Simulation summary

[DFT (r2SCAN)] Ge on Si's site near the interface of SiO2 on Si0.75Ge0.25(001) strained to Si, site in the amorphous SiO₂ film, 3.0 Å off interface 1, CN = 4 (O) (remark: one site in one model; shallow levels aren't counted): thermodynamically stable charge state for all Fermi levels in the Si₀.₇₅Ge₀.₂₅ gap = 0.00 e